DFT results

gaseous SiCl2(NMe2)2, name: dichlorobis(dimethylamino)silane; ωB97M-V//ωB97X-D3(BJ); contribution of nitrogen 2p atomic orbitals to the molecular orbital that loses an electron on vertical ionization: 69 %; contribution of hydrogen 1s atomic orbitals to the molecular orbital that loses an electron on vertical ionization: 17 %; contribution of chlorine 3p atomic orbitals to the molecular orbital that loses an electron on vertical ionization: 6 %; contribution of carbon 2p atomic orbitals to the molecular orbital that loses an electron on vertical ionization: 5 %; RMS radius of the vertically ionized orbital: 1.7 Å
the reaction SiIOCH(CH2N(CH3)2)(CH3)* → dmap* + SiI* on Ni/Si-terminated NiSi(111), dmap: 1-dimethylamino-2-propoxide; rev-vdW-DF2 (remark: not checked against measurements); reaction energy relative to isolated adsorbed species, without coadsorbate interactions: -0.87 eV
ordered Ge$_{0.25}$Si$_{0.75}$ (P-4m2, No. 115), Er-for-Si substitution (Er$_{\mathrm{Si}}$), ordered alloy, 2g site coordinated by 2 Si and 2 Ge, mean distance 2.38 Å; DD-RSH-CAM (remark: a charge may not be stable; unreliable, as a larger cell changes the relaxation energy greatly; this method missed its lab check on levels); reorganisation energy λ for electron capture by a centre of charge 0: 0.64 eV; mean energy of the phonons coupled to electron capture by a center of charge 0: 12 meV
M-phase (P21/c) Hf$_{0.5}$Zr$_{0.5}$O$_2$ (-111) film with 5 layers of metal ions and vacuum on both sides, alternating Hf and Zr planes, +1.5% biaxial strain, clean surfaces; r2SCAN on r2SCAN+rVV10 geometries (remark: not checked against measurements); surface formation energy (mean of both faces, relative to the equally strained crystal): 1.25 J/m^2; energy relative to the unstrained bulk monoclinic (P21/c) phase: 367.3 meV per cation; E$_{bulk}$(parent crystal, same strain) − E$_{bulk}$(monoclinic P21/c, unstrained): 12.5 meV per cation; absolute electrostatic potential energy difference between the vacuum regions on either side of the slab: 0.01 eV
one N atom replacing one O atom in amorphous In-Ga-Zn oxide (In:Ga:Zn atomic ratio 5:1:6); DD-PBE0 (remark: a learned potential made the glass; not checked against measurements, and a related check on crystals missed); site-to-site standard deviation of the oxygen vacancy filling energy (from ½N$_2$, charge 0 → -1, E$_F$ at the conduction band minimum): 0.36 eV; site-to-site standard deviation of the oxygen vacancy filling energy (from ½N$_2$, charge +2 → -1, E$_F$ at the conduction band minimum): 0.60 eV
Al-on-Ga substitutional defect near the amorphous SiO$_2$/amorphous InGaZnO$_4$ heterointerface, z = 0.3 Å into amorphous InGaZnO$_4$, with z = 0 at interface 1; TASK (remark: one site in one model; shallow levels aren't counted); lowest-formation-energy charge state across the whole amorphous InGaZnO$_4$ band gap: 0.00 e
gaseous HfCl3(OMe), name: trichloro(methoxo)hafnium; binary-encounter-Bethe (BEB) theory on Hartree-Fock orbitals with an ωB97M-V threshold (remark: not checked against measurements; Hartree-Fock's electronic state may differ from DFT's); electron-impact TICS at 12 eV: 0.0764 Å²; electron-impact TICS at 15 eV: 1.47 Å²; electron-impact TICS at 20 eV: 5.34 Å²; electron-impact TICS at 30 eV: 10.7 Å²; electron-impact TICS at 50 eV: 15.2 Å²; electron-impact TICS at 70 eV: 16.3 Å²
amorphous SiO$_2$ after drying, with exposed, strained Si and a free OH coverage of 1.4 per nm², reaction O-H* + B2H6 → O-B2H5* + H2, in-plane cell area 1.45 nm²; ωB97M-V//r2SCAN+rVV10 (remark: r2SCAN+rVV10 missed its lab check on barriers; one patch of a glass that a learned potential made; other bonds change too; the slab has a lower form); surface reaction barrier starting from the adsorbed state: 1.12 eV; transition-state energy relative to the separated reactants: 0.71 eV
wurtzite ZnO (P63mc), Li on Zn's site next to a vacancy of O, charge +1; r²SCAN; Bader partial charge q on one oxygen atom lying 2.3 Å from the defect center: -1.31 e; average net Bader charge of 2 oxygen atoms at a distance of 2.4 Å from the defect centre: -1.31 e; average Bader charge of 2 Zn atoms 3.0 Å from the defect center (lower-valued of 2 types at that distance): 1.20 e; Zn QTAIM charge (single atom, 3.0 Å from the defect centre, higher-valued of 2 site types there): 1.28 e; Bader partial charge q on one zinc atom lying 3.1 Å from the defect center: 1.22 e; average net Bader charge of 3 zinc atoms at a distance of 3.3 Å from the defect centre: 1.28 e
wurtzite GaN with Sc on 25% of the cation sites, (0001) film at -1% biaxial strain, one quasi-random Ga36Sc12N48 cell; r2SCAN+rVV10; mass density: 5.427 g/cm3; effective polar phonon frequency perpendicular to c: 554 cm^-1; effective polar phonon frequency along c: 499 cm^-1
Hf-substituted wurtzite Al$_{0.75}$Sc$_{0.25}$N (cation-site fraction 6.25%) with compensating cation vacancies (cation-site fraction 2.08%), (0001) film, ε$_{xx}$ = ε$_{yy}$ = -3%, single SQS cell (Al$_{32}$Sc$_{12}$Hf$_3$N$_{48}$); r2SCAN+rVV10; average Bader charge of Al: 2.50 e; average Bader charge of Sc: 1.87 e; average Bader charge of Hf: 2.34 e; average Bader charge of N: -2.28 e
amorphous InGaZnO4 of low density (5.53 g/cm³), O atom (bonded to 1 In and 2 Ga; 3.18 Å from the defect) at an O vacancy (charge +2; the missing O was bonded to 2 In, 1 Ga and 1 Zn; nearest metals Zn at 2.2 Å, In at 2.5 Å, In at 2.6 Å, Ga at 3.0 Å and Ga at 3.3 Å); r²SCAN (remark: not checked against measurements; a learned potential made the glass; includes a lasting rearrangement of the glass; without the cell's charged background, about 0.2 eV higher per unit of positive charge; with the core hole its sign may differ); initial-state ΔBE(O 1s) vs. the O mean in the defect-free film: 0.57 eV; initial-state contribution to the O 1s binding energy shift, referenced to the same atom with no defect present: -0.27 eV
SiH$_2$CH$_3$ adsorbed at the Ni-terminated (100) face of δ-Ni$_2$Si, with axes b < a < c; rev-vdW-DF2; net QTAIM charge on the adsorbate: 0.18 e; ΔWF on adsorption, 1.05 nm² per adsorbate: -0.31 eV; highest adsorbate normal-mode frequency (harmonic approximation): 3029 cm^-1
vacancy-compensated Bi-doped Pca2₁ ZrO$_2$, Bi on 12.5% of cation sites and vacancies on 3.12% of O sites, 0 GPa, Zr$_{28}$Bi$_4$O$_{62}$ quasirandom supercell, single configuration; r2SCAN+rVV10 (remark: not checked against measurements); cell parameter a: 5.347 Å; b-axis lattice constant: 5.113 Å; c-axis lattice parameter: 5.136 Å
gas-phase dissociative electron attachment e⁻ + TeMe(vinyl) → Te(vinyl)⁻ + CH3; B2GP-PLYP-D3(BJ)//ωB97X-D3(BJ) (remark: not checked against measurements); thermochemical threshold at 0 K: 0.28 eV
the reaction CH3C(C)CH3* → CH3C(C)CH2* + H* on W(110); rev-vdW-DF2; length of the breaking C-H bond in the transition state: 1.44 Å; absolute value of the transition-state imaginary frequency, frozen slab: 877 cm^-1; net Bader charge of the adsorbate at the transition state: -1.16 e; zero-point energy correction to the forward activation energy: -0.13 eV
phosphorus substituting for aluminum at the Σ7 (321)[-111] symmetric tilt grain boundary in CsCl-type RuAl, solute swapped for an Al atom 2.2 Å from the plane of the boundary, one per 1.00 nm² of boundary area; r²SCAN (remark: not checked against measurements); segregation energy relative to a substitutional site in bulk RuAl (negative = favorable segregation): -0.27 eV
Cl loss from CoCl(CO)$_3$⁺ to give Co(CO)$_3$⁺ in the gas phase; ωB97M-V//ωB97X-D3(BJ) (remark: not checked against measurements; a ground state's spin is unsure); E$_{diss}$ at 0 K: 2.26 eV
the gas-phase ligand exchange TiBr4 + SiH3N(CH3)2 → Ti(N(CH3)2)Br3 + SiH3Br; ωB97M-V//ωB97X-D3(BJ) (remark: not checked against measurements); singlet TS enthalpy relative to isolated reactants (T = 298 K): 39.4 kJ mol⁻¹
interstitial Cl in non-crystalline Ga$_2$O$_3$, where the charge -1 state is a chloride ion with Cl bound to one Ga at 2.35 Å and another at 2.55 Å, Fermi energy at the conduction band edge, relative to half a Cl$_2$ molecule; DD-PBE0 (remark: a learned potential made the glass; not checked against measurements; one site in one model); formation energy of the defect in the -1 charge state: -1.25 eV
hydroxylated m-HfO$_2$(-111) slab with 2.3 singly coordinated and 2.3 bridge-bonded OH groups per nm² of surface, surface Hf atom (bonded to 6 O, and to O of the adsorbate; 1.9 Å below the adsorbate-free surface's top heavy atom; one of 2 alike) beside the adsorbed product of the step Mo(CO)6 → Mo(CO)5* + CO, adsorption density 0.76 nm⁻²; HSE06 ΔSCF on r2SCAN+rVV10 geometries (remark: its lab check passed, but had no case like this; the product may have lower forms; less sure for a transition metal in a compound); Hf 4f7/2 chemical shift referenced to the substrate's own Hf 4f7/2 line: 0.20 eV
the aqueous cleavage of the Ge-H bond of Ge(SiH3)(OH)2-H (a cluster model of SiGe) by F⁻, 3 further explicit waters, etchant at 1 mol/L, associative path; DLPNO-CCSD(T)/CBS//B3LYP-D4 plus ωB97M-V/SMD solvation (remark: this method missed its lab check; in ωB97M-V/SMD it lies below a neighboring minimum, so is no barrier from that side); relative Gibbs energy of the third transition state (hydrogen transfer, 25 °C, separated reactants = 0): 142.4 kJ mol⁻¹
CH$_2$C(O)CHC(CH$_2$)O* dissociation to CH$_2$C(O)CHC(CH)O* + H* on N/Rh(111) with 4.0 N atoms/nm², slab cell with a surface area of 1.01 nm²; harmonic transition-state theory on optB88-vdW//rev-vdW-DF2 (remark: the same calculation in rev-vdW-DF2 missed its lab check on clean surfaces' barriers); log10 of the rate constant of the forward reaction in s⁻¹ at 200 °C: 0.9; log10 of the rate constant of the forward reaction in s⁻¹ at 300 °C: 3.2; log10 of the rate constant of the forward reaction in s⁻¹ at 400 °C: 4.8; log10 of the reverse rate constant in s⁻¹ at 300 °C, per site at unit coverages: 9.8
bare (111) face of platinum, reaction Ru(tmm)(CO)3 → C7H5O3Ru* + H* (by C-H scission; Ru(tmm)(CO)3 = tricarbonyl(trimethylenemethane)ruthenium) at a full inhibitor layer of (dimethylamino)trimethylsilane (bound by SiMe3(NMe2) → SiC5H14N* + ½ H2; 1.8 per nm²), lateral cell area 1.67 nm², under 10 Pa of gas; transition-state theory on r2SCAN+rVV10 (remark: not checked against measurements; the inhibitors move aside, over an unknown barrier; with estimated vibrations); log10 of the prefactor of the reaction from the adsorbed state in s⁻¹ at 250 °C: 11.8; log10 of the surface reaction rate constant relative to the adsorbed state, k in s⁻¹, T = 250 °C: 0.7